Compound & Space group & Case & Method & N(E) within ~0.2 eV of EF [states/eV per atom] & Spin polarisation of the electronic states near the Fermi level [%] & Highest spin moment of any atom [Bohr magnetons] \\
\hline
MnS2 & #164 & isolated sheet, 3L & LDA (VWN) & 0.445 & -20.60 & 2.798 \\